Calculated properties

formula  symmetry  functional  remark  net spin moment [Bohr magnetons per atom]
MoNb3C4  R-3m, #166  r²SCAN  -  0.00
α-thorium(IV) chloride  -  r2SCAN+rVV10  -  0.00
AlGa2Mg2  P4/mbm, #127  PBEsol  -  0.00
SrSb2S4  R-3m, #166  r2SCAN+rVV10  -  0.00
Na2SO4·H2O  P21, #4  r²SCAN  -  0.00
Cd2CaLi6O6  R-3, #148  r²SCAN  -  0.00
TbNaSiO4  Pnma, #62  r²SCAN  4f moments left out  0.00
PdK2C2  P-3m1, #164  r²SCAN  -  0.00
CdBaLi7  P4/mmm, #123  r2SCAN+rVV10  -  0.00
Pd4Y3Ca  Im-3m, #229  r²SCAN  -  0.00
H3IO3·H2O  P21  r2SCAN+D4  -  0.00
Ca2BaSi  I4/mcm, #140  r²SCAN  -  0.00
zircon-type calcium chromate(VI)  -  r²SCAN  -  0.00
FeTaAs  F-43m, #216  r²SCAN  -  0.00
AlSr2SbO6  P4/mmm, #123  HSE06  -  0.00
Al3BS6  C2, #5  r²SCAN  -  0.00
zirconium diarsenide  Pnma, #62  r2SCAN+rVV10  -  0.00
KICl  I4/mmm, #139  r2SCAN+rVV10  -  0.00
Ti3ON2  Immm, #71  r²SCAN  -  0.00
Os4Ta  I4/m, #87  r²SCAN  -  0.00
Be4MgLi  F-43m, #216  r²SCAN  -  0.00
CuLi4Cl5  P63mc, #186  r2SCAN+rVV10  -  0.00
InAcN2  P63/mmc, #194  r²SCAN  -  0.00
Mg3Ga2Al4  P-62m  r²SCAN  -  0.00